Simulation summary

1. tetragonal O$_{25}$Ta$_9$V [I$\bar{4}$]: DFT (r2SCAN) highest phonon frequency ω$_{max}$ 1060 cm^-1, ⟨ω$_{ph}$⟩ 377 cm^-1, Debye temperature from the mean phonon frequency 723 K, maximum phonon gap width Δω$_{max}$ 24 cm^-1, zero-point vibrational energy 70.1 meV atom⁻¹, specific isochoric heat capacity c$_v$ at T = 298 K 0.315 J/(g K)